transition-state theory on r2SCAN+rVV10 run on bare Cu(111), reaction [C4H9S]* + SiH(NMe2)3 → NMe2* + [C4H9S]SiH(NMe2)2 (SiH(NMe2)3 = tris(dimethylamino)silane) at a full inhibitor layer of butanethiol (bound by BuSH → C4H9S* + ½ H2; 6.1 per nm²), 1.48 nm² cell, gas at 10 Pa (remark: not checked against measurements; a surface atom is drawn up, over an unknown barrier; an inhibitor lifts off the surface, over an unknown barrier; from a constrained structure, not a true saddle; with estimated vibrations) finished: log10 of the frequency factor for reaction of the adsorbed molecule in s⁻¹ at 250 °C = 12.1, log10[k(250 °C)/s⁻¹] for the adsorbed precursor state reacting = -40.8
transition-state theory on r2SCAN+rVV10 run on bare (0001) face of ruthenium, reaction [C5H14NSi]* + HfCp2Me2 → Me* + [C5H14NSi]Hf(C5H5)2Me* (HfCp2Me2 = bis(cyclopentadienyl)dimethylhafnium) at a full inhibitor layer of (dimethylamino)trimethylsilane (bound by SiMe3(NMe2) → SiC5H14N* + ½ H2; 1.9 per nm²), less one molecule per cell,, in-plane cell area 1.57 nm², pressure of the gas 10 Pa (remark: not checked against measurements; from a constrained structure, not a true saddle; with estimated vibrations) finished: log10 of the frequency factor for reaction of the adsorbed molecule in s⁻¹ at 250 °C = 13.1, log10[k(250 °C)/s⁻¹] for the adsorbed precursor state reacting = -13.7
transition-state theory on r2SCAN+rVV10 run on clean TiN(100), reaction [C6H6N]* + ZrCp(NMe2)3 → NMe2* + [C6H6N]Zr(C5H5)(NMe2)2* (ZrCp(NMe2)3 = (cyclopentadienyl)tris(dimethylamido)zirconium) at a full inhibitor layer of aniline (bound by aniline → C6H6N* + ½ H2; 4.5 per nm²), less one molecule per cell,, in-plane cell area 1.78 nm², pressure of the gas 10 Pa (remark: not checked against measurements; with estimated vibrations) finished: log10 of the frequency factor for reaction of the adsorbed molecule in s⁻¹ at 250 °C = 8.1, log10[k(250 °C)/s⁻¹] for the adsorbed precursor state reacting = -11.6
transition-state theory on r2SCAN+rVV10 run on bare W(110), reaction Mo(NtBu)2(NMe2)2 → Mo(NtBu)(NMe2)2* + NtBu* (Mo(NtBu)2(NMe2)2 = bis(tert-butylimido)bis(dimethylamido)molybdenum) at a full inhibitor layer of butanethiol (bound by BuSH → C4H9S* + ½ H2; 6.1 per nm²), less one molecule per cell,, 1.48 nm² cell, gas at 10 Pa (remark: not checked against measurements; a surface atom is drawn up, over an unknown barrier; from a constrained structure, not a true saddle; its electronic state is in doubt; the reference layer relaxed to a lower form; with estimated vibrations) finished: log10 of the frequency factor for reaction of the adsorbed molecule in s⁻¹ at 250 °C = 9.2, log10[k(250 °C)/s⁻¹] for the adsorbed precursor state reacting = -62.9
transition-state theory on r2SCAN+rVV10 run on amorphous HfO2 surface with an OH density of 6.7 nm⁻², reaction acetone → acetone* (bound by its C and its O), in-plane cell area 1.19 nm², pressure of the gas 10 Pa (remark: this method missed its lab check on sticking probabilities; one patch of a glass that a learned potential made; with estimated vibrations) finished: log10 of the frequency factor for reaction of the adsorbed molecule in s⁻¹ at 250 °C = 11.2, log10[k(250 °C)/s⁻¹] for the adsorbed precursor state reacting = 7.0